Simulation summary

With r2SCAN meta-GGA, we obtain for Ti₃Ir₂ZnO (Fd-3m) an enthalpy of formation of -1.35 eV per atom.
Calculations on RuGaAl (Fdd2) with HSE06 hybrid DFT yield a calculated E_g of 0.60 eV.
With r2SCAN+rVV10, we obtain for CsRbInSb2 (Pnma) a volume per atom of 42.0 Å³/atom.
With r2SCAN+rVV10, we obtain for Co₃Al₂Ge (P-3m1) a largest site-resolved magnetic moment of 0.70 Bohr magnetons, a μ_0M_s of 0.28 T, an abs(P(E_F)) of 45 % and an energy by which FM order is favored over the best competing order of 8 meV per magnetic atom.
Calculations on InO (Pbca) with r2SCAN meta-GGA yield an ε_∞ (polaron model input) of 5.01 and a static dielectric constant used in the polaron calculation of 10.3.
With r2SCAN+rVV10, we obtain for SbSiTe₃ (R-3) a volume per atom of 32.4 Å³/atom.
With r2SCAN meta-GGA, we obtain for Zr5PtPb2 (I4/mcm) a net spin moment of 0.00 μB per atom.
With r2SCAN+rVV10, we obtain for YAsO₃ (P2₁/c) a crystallographic density D_x of 4.73 g/cm³, a decomposition energy (negative if stable) of 61 meV/atom and a cohesive energy (E_coh) of 5.85 eV per atom.
With r2SCAN meta-GGA, we obtain for LiPa₂Ru₄Sn (P4/mmm) an enthalpy of formation of -0.35 eV per atom.
Calculations on Pb₃BiAuS₅ (Cm) (start: r²SCAN, carriers: electrons) with G0W0@r2SCAN, with spin-orbit coupling where it matters, at 300 K yield a DOS mass of electrons m_de from G0W0 quasiparticle bands of 0.41 m₀.
With r2SCAN+rVV10, we obtain for the (21-30) surface of Pb₄Bi₃ (P6₃/m) a work function φ of 3.92 eV.
Calculations on AuGaO2 (R-3m) with HSE06 hybrid DFT yield a net spin moment of 0.00 μB per atom.
With HSE06 hybrid DFT, we obtain for TiW2Be2C4 (R-3m) (no spin) an enthalpy of formation of -0.40 eV per atom.
With r2SCAN meta-GGA, we obtain for ZnPd₃Se₄ (P-43n) a shear modulus μ of 30 GPa and an elastic modulus of 81 GPa.
Calculations on YBiO₄ (P2/c) with r2SCAN+rVV10 yield a calculated E_g of 1.19 eV.
With perturbation theory (r2SCAN), we obtain for ordered CdSe₁.₅S₀.₅ (P2₁) (temperature: 600, bands: hse06, carriers: holes, doping: 19) an electronic contribution to the dielectric constant as entered in AMSET of 8.3.